[LAK on r2SCAN geometries] low-density a-InGaZnO4 model with ρ = 4.75 g·cm⁻³, O atom (of a hydroxyl; neighbours Ga at 1.93 Å (which has 4 O), In at 2.13 Å (5 O); H at 1.000 Å; 1.0 Å from the defect) at interstitial H (charge -1; as a hydroxyl; nearest metals Ga at 2.4 Å, In at 2.5 Å, Zn at 2.7 Å, In at 2.9 Å and In at 3.0 Å) (remark: such values missed their lab check; a learned potential made the glass; metals trap two of the electrons, and in HSE06 such forms are almost never as stable as charge +1): quadrupole coupling C_Q of ¹⁷O = -4.38 MHz, field-gradient asymmetry η = 0.54